{"compound": "hexagonal TaV₃C₄", "space_group": "P6̄m2", "method": "MACE-MPA-0 (machine-learned potential)", "lowest zone-centre optic mode frequency (negative when imaginary) [cm⁻¹]": 111.4}
{"compound": "monoclinic ordered Sc₂Hf₀.₅Zr₀.₅SiO₇", "space_group": "Cm", "method": "SevenNet-l3i5 (machine-learned potential)", "volume [A^3/atom]": 13}
{"compound": "trigonal HfZr₂CN₂", "space_group": "P3m1", "system": "under biaxial strain of -3% in the (112̄0) plane, other dimensions fixed", "method": "GGA-PBE", "DOS near E_F (about ±0.2 eV) [states/eV per atom]": 0.276, "E_strained − E_unstrained [meV atom⁻¹]": 44.93, "half-trace of the in-plane stress tensor (compression negative) [GPa]": -20.73}
{"compound": "Sn5Si7", "space_group": "Cm", "method": "r²SCAN", "volume [A^3/atom]": 26}
{"compound": "monoclinic Mo₃ReS₅Se₃", "space_group": "Pm", "system": "-1% [010] uniaxial strain", "method": "PBE+D3(BJ)", "computed band gap E_g [eV]": 0.0}
{"compound": "trigonal MgCd₂SeTe₂", "space_group": "P3m1", "method": "r²SCAN", "elastic stiffness coefficient c33 [GPa]": 70.86, "elastic stiffness coefficient c44 [GPa]": 12.81, "ν_H": 0.347, "v_L (polycrystal) [km/s]": 3.533, "shear sound speed (polycrystalline) [km/s]": 1.710, "elastic-constant Debye temperature T_D [K]": 179.5}
{"compound": "monoclinic WPtPd₂Si₄", "space_group": "Pm", "method": "GGA-PBE", "DOS near E_F (about ±0.2 eV) [states/eV per atom]": 0.423}
{"compound": "trigonal HfVTiN₃", "space_group": "P3̄m1", "system": "P3̄m1 ordering, 33% unlike pairs", "method": "GGA-PBE", "remark": "doubtful: it includes the strain energy of another functional's geometry", "formation energy per atom [eV atom⁻¹]": -1.5}
{"compound": "Hf3ZrO8", "space_group": "P-42m", "method": "r²SCAN", "remark": "without LO-TO splitting", "ω_max(Γ) [cm⁻¹]": 729}
{"compound": "orthorhombic AlB₃N₂P₂", "space_group": "Pmm2", "method": "PBE+D3(BJ)", "a-axis length [Å]": 3.019, "b [Å]": 6.547, "lattice parameter c [Å]": 5.348, "D_calc [g cm⁻³]": 2.346, "⟨d_NN⟩ [Å]": 1.611}
{"compound": "cubic SrCaHfNbO₆", "space_group": "F4̄3m", "method": "PW91", "remark": "doubtful: it includes the strain energy of another functional's geometry", "formation energy per atom [eV atom⁻¹]": -3.1}
{"compound": "trigonal Ba₃ZrNb₂O₉", "space_group": "P3̄m1", "method": "MACE-MPA-0 (machine-learned potential)", "lowest zone-centre optic mode frequency (negative when imaginary) [cm⁻¹]": 81.17}
{"compound": "orthorhombic ZrSnO₄", "space_group": "Cmmm", "method": "TPSS", "computed band gap E_g [eV]": 2.1}
{"compound": "MnCoAlSn", "space_group": "F-43m", "method": "PET-OMat-S (machine-learned potential)", "formation energy per atom [eV atom⁻¹]": 0.1}
{"compound": "TiGe2O6", "space_group": "C222", "method": "GLLB-SC", "computed minimum direct band gap [eV]": 6.870}
{"compound": "rhombohedral TaHfCN", "space_group": "R3m", "method": "MACE-MPA-0 (machine-learned potential)", "volume [A^3/atom]": 11}
{"compound": "cinnabar-type HgSe", "space_group": "P3221", "method": "PBE+D3(BJ)", "D_calc [g cm⁻³]": 9.033, "⟨d_NN⟩ [Å]": 2.571, "a-axis length [Å]": 4.265, "lattice parameter c [Å]": 9.788, "⟨d⟩ from the Se site to its 2 NNs [Å]": 2.571, "expt.": "HgSe (F-43m): density = 8.26 g/cm³ (298 K)"}
{"compound": "monoclinic TiPtSi₂", "space_group": "Pm", "method": "PET-OMAD-S (machine-learned potential)", "remark": "without LO-TO splitting", "ω_max(Γ) [cm⁻¹]": 398}
{"compound": "trigonal PbSiN₂", "space_group": "P3m1", "system": "under biaxial strain of +1% in the (0001) plane", "method": "LDA", "directionally averaged hole effective mass (harmonic mean) [m₀]": 0.457}
{"compound": "L21 MnNi₂Sb", "method": "r²SCAN", "elastic stiffness coefficient c12 [GPa]": 147.5, "elastic stiffness coefficient c44 [GPa]": 77.54, "highest spin magnetic moment among all atomic sites [μ_B]": 3.789, "ν_H": 0.412}
{"compound": "rhombohedral In₄Ga₃As₇", "space_group": "R3m", "system": "under biaxial strain of -1% in the (0001) plane", "method": "GGA-PBEsol", "computed band gap E_g [eV]": 0.0}
{"compound": "tetragonal MnFeCo₂", "space_group": "P4mm", "system": "+0.5% [100] uniaxial strain", "method": "PET-OMat-S (machine-learned potential)", "E_strained − E_unstrained [meV atom⁻¹]": -1.551, "longitudinal stress in uniaxial tension (+) or compression (−) [GPa]": -2.198}
{"compound": "LiLu4AlSe8", "space_group": "F-43m", "system": "+2.4% biaxial strain in the (110) plane", "method": "HSE06@PBE", "computed minimum direct band gap [eV]": 1.324}
{"compound": "Ta4RuS8", "space_group": "P-3m1", "system": "+3% biaxial strain in the (0001) plane", "method": "LDA+SOC", "DOS near E_F (about ±0.4 eV) [states/eV per atom]": 0.484}
{"compound": "trigonal AlBN₂", "space_group": "P3m1", "system": "at a pressure of 8 GPa", "method": "GW (G₀W₀@PBE)", "computed minimum direct band gap [eV]": 6.767}
{"compound": "orthorhombic ordered In₀.₅Ga₀.₅P₀.₂₅Sb₀.₇₅", "space_group": "Amm2", "method": "PBE+D3", "volume [A^3/atom]": 30}
{"compound": "orthorhombic LaNi₃B", "space_group": "Imma", "method": "GGA-PBE", "formation energy per atom [eV atom⁻¹]": -0.4}
{"compound": "monoclinic Fe₂PtPdNi₈", "space_group": "Pm", "system": "-1.5% [001] uniaxial strain", "method": "GGA-PBE", "total magnetic moment per atom [μ_B/atom]": 0.9}
{"compound": "GeSi2C3", "space_group": "P63mc", "method": "PET-MAD-S 1.6 (machine-learned potential)", "formation energy per atom [eV atom⁻¹]": -0.1}
{"compound": "InAl2N3", "space_group": "P3m1", "method": "GW (G₀W₀@PBE)", "computed band gap E_g [eV]": 2.1}
{"compound": "monoclinic RhPd₂", "space_group": "C2/m", "system": "-2.25% [100] uniaxial strain", "method": "GGA-PBE", "maximum first-shell bond length around rhodium [Å]": 2.808, "average Poisson strain [%]": 0.784}
{"compound": "YScTa2O8", "space_group": "I-4", "system": "on the lattice of LaScTa2O8", "method": "GGA-PBE", "computed band gap E_g [eV]": 3.7}